| formula | symmetry | system | theory | strain energy per atom [meV per atom] | ⟨σ∥⟩ (tension positive) [GPa] |
|---|---|---|---|---|---|
| PtPd3Ni2Si3 | Amm2 | ε_biax = +1.5% in the (001) plane | PET-OMat-S (machine-learned potential) | 3.691 | 2.858 |